Computed values

When randomly placed Ru atoms on Ti sites in TiN (Fm-3m) (2.9 per 100 lattice sites, or 6% of the Ti sites) is calculated with PBEsol, the d_min(Ru–Ru) is 3.11 Å, the minimum Ru–Ti nearest-neighbor distance is 2.80 Å, the minimum Ru–N nearest-neighbor distance is 2.09 Å, the d_min(Ti–Ti) is 2.87 Å, the minimum Ti–N nearest-neighbor distance is 2.01 Å and the d_min(N–N) is 2.87 Å.